Simulation summary

[GGA-PBEsol] K₂ZrClI₃Br₂ (Cm, No. 8): mean electronic relative permittivity = 4.058, long-wavelength refractive index (mean over directions) = 2.014
[HISS] CaGa₂Se₂Te₂ (Cccm, No. 66): volume = 29 Å³ per atom
[PET-MAD-S 1.6 (machine-learned potential)] MgGa₄P₄S (R3m, No. 160): lowest optical phonon at the zone centre (negative if imaginary) = 48.30 cm⁻¹
[MN15] BeZn₄SSe₄ (R3m, No. 160): theoretical smallest direct gap = 4.144 eV
[r²SCAN] TaV₃CN₃ (P4mm, No. 99): density of states within about 0.2 eV of the Fermi level = 0.741 states/eV per atom
[revTPSS] Ba-Zn-Al compound Ba₂ZnAl₇ (P4̄m2, No. 115) (remark: doubtful): density of states within about 0.2 eV of the Fermi level = 0.304 states/eV per atom
[r²SCAN] Nb-Ru-Mo compound NbRuMo₄ (Cmm2, No. 35): lowest optical phonon at the zone centre (negative if imaginary) = 53.75 cm⁻¹
[r²SCAN] BaNbSbO₆ (Cm, No. 8): lattice constant a = 10.06 Å, lattice constant b = 3.951 Å, lattice constant c = 7.886 Å, density = 5.201 g/cm³, mean distance to the nearest neighbour = 1.986 Å, β of the conventional cell = 114.2 °